Calculated properties

| compound | symmetry | system | functional | remark | change in the relaxed work of separation per Se atom (its segregation energy from the crystal to the new surface, negative if it embrittles) [eV] | relative change in the relaxed work of separation (from the pure crystal's) [%] |
|---|---|---|---|---|---|---|
| Ir | #225 | brittle cleavage along a (111) sheet of Se solutes occupying Ir lattice sites, 3.91 Se per nm² or 1 per 4 primitive cells of the plane, neutral cell, cut between atomic planes 2.22 Å apart | RPBE on rescaled r²SCAN geometries | the same calculation in r2SCAN missed its lab check | -2.58 | -38.1 |